First-principles data

formula	space group	system	functional	remark	total magnetic moment per cell [Bohr magnetons]	maximum site-projected spin moment [Bohr magnetons]
La3SbO3	C2/m	Ge substituting for Sb (Ge_Sb), with 16.7% germanium	LC-ωPBE	doubtful: a missing or small moment may come from starting with too little spin, or none	0.000	0.000
Al3As2Sb	P63mc	neutral vacancy on the Al sublattice (V_Al) (next to 4 As), 48-atom supercell	AK13	doubtful: the moment doesn't fit the electron count, so bands are partly filled on this k-mesh	2.109	0.251
VCr3InTe8	R3m	neutral vacancy on the Te sublattice (v_Te) (next to 3 Cr and 1 In), 26-atom supercell	HISS	-	20.52	3.622
NaFr2AsBr6	Fm-3m	Ti substituting for As (Ti_As), 1 of 4 replaced	rev-vdW-DF2	-	0.999	0.890